{"formula": "cubic OsSr2H6", "sg": "Fm-3m", "case": "neutral Os self-interstitial, 72 atoms/cell", "xc": "PBEsol", "remark": "doubtful: the moment doesn't fit the electron count, so bands are partly filled on this k-mesh", "net μ_spin per cell [Bohr magnetons]": 0.593, "largest local spin magnetic moment μ_spin [Bohr magnetons]": 0.132}
{"formula": "monoclinic Sn2CdPb3Te6", "sg": "Pm", "case": "neutral Sn vacancy (site 2 of 2), relative to the pure elements, supercell of 24 atoms", "xc": "r2SCAN", "formation energy [eV]": 1.0}
{"formula": "monoclinic VTi2C2", "sg": "C2/m", "case": "neutral C vacancy (next to 5 Ti and 1 V), relative to the pure elements, supercell of 30 atoms", "xc": "HSE06", "remark": "doubtful: it includes the strain energy of another functional's geometry", "formation energy [eV]": 2.3}
{"formula": "orthorhombic NbTa2AsP2", "sg": "Amm2", "xc": "PBEsol", "formation energy from the elements [eV atom⁻¹]": -0.9}